Task: estimate the r²SCAN+rVV10 result for La2Te3 (space group Pnma) (no spin).
Answer: ρ 6.42 g/cm3 and cohesive energy (E_coh) 5.07 eV per atom
When La2Te3 (I-43d) is measured, the cohesive energy is 4.76 eV per atom (heats of formation). When La2Te3 (Th3P4-defect structure, I-43d) is measured, the density is 6.6 g/cm³.

Task: estimate the DD-RSH-CAM with spin-orbit coupling result for SrO2 (space group C2, #5).
Answer: calculated DD-RSH-CAM direct–fundamental gap difference E_g,dir − E_g 0.17 eV

Q: What does r²SCAN+rVV10 give for Bi2PbAg2Ba4Te6 (space group R-3m, #166)?
A: The ρ is 6.33 g/cm3, the energy relative to competing phases is 65 meV atom⁻¹, the cohesive energy (E_coh) is 3.72 eV per atom and the DOS at the Fermi level is 0.04 per eV per atom.

Task: estimate the r2SCAN result for Al5MnNb2 (space group P-4m2, #115).
Answer: total magnetic moment per atom 0.00 μ_B/atom

Q: What does r2SCAN give for the (100) surface plane of Hf3SiO8 (space group I-42m, #121)?
A: The surface energy per unit area is 1.52 J m-2.

Task: estimate the HSE06+D3 result for CuAg3TeS (space group P21, #4).
Answer: formation energy from the elements -0.09 eV per atom

Q: What does r2SCAN give for Co2MnAl (space group Fm-3m)?
A: The largest atomic magnetic moment is 2.86 μB, the magnetic polarization J is 1.06 T, the magnitude of the spin polarisation of the Fermi-level density of states is 37 % and the magnetic energy difference ΔE = E_other − E_FM (lowest-energy other order) is 40 meV per magnetic atom.
Experiment gives it a saturation magnetisation of 0.988 T (bulk).

Task: estimate the r²SCAN+rVV10 result for the (10-14) surface plane of BiLiSe2 (space group R-3m, #166).
Answer: surface energy per unit area 0.40 J m-2

Q: What does HSE06 give for AlAgI4 (space group I-4, #82)?
A: The calculated energy gap is 4.10 eV.

Task: estimate the r2SCAN result for NbCr4C3 (space group R-3m).
Answer: ρ 6.27 g/cm3, energy relative to competing phases 41 meV atom⁻¹, cohesive energy (E_coh) 5.53 eV per atom and DOS at the Fermi level 0.22 per eV per atom

Task: estimate the r2SCAN result for RuCaSrH6 (space group F-43m, #216).
Answer: total magnetic moment per atom 0.00 μ_B/atom

Q: What does r²SCAN+U give for NiIn2GeO6 (space group Pc)?
A: The largest atomic magnetic moment is 1.69 μB, the magnetic polarization J is 0.00 T and the magnetic energy difference ΔE = E_other − E_FM (lowest-energy other order) is -1 meV per magnetic atom.

Q: What does r²SCAN+rVV10 give for SrC6F36P2 (space group R-3, #148)?
A: The formation energy from the elements is -2.39 eV per atom.

Q: What does r2SCAN give for ScHfPt6 (space group R-3m)?
A: The formation energy from the elements is -1.15 eV per atom.

Task: estimate the r2SCAN result for Be4NiO5 (space group R3m).
Answer: elastic shear modulus 95 GPa and Young's modulus E 248 GPa

Task: estimate the r2SCAN result for CrNb4C4 (space group I4/m, #87).
Answer: largest atomic magnetic moment 2.50 μB, magnetic polarization J 0.00 T, magnitude of the spin polarisation of the Fermi-level density of states 0.00 % and magnetic energy difference ΔE = E_other − E_FM (lowest-energy other order) -51 meV per magnetic atom